{"formula": "LiNbO3-type InFeO3", "sg": "R3c", "case": "+2% biaxial strain in the (11-20) plane", "xc": "DFT (r2SCAN)", "remark": "not the ground state", "largest atomic spin magnetic moment [Bohr magnetons]": 4.134, "total energy per atom referenced to zero strain [meV per atom]": 6.676, "average in-plane stress (σxx + σyy)/2 (tensile > 0) [GPa]": 4.777}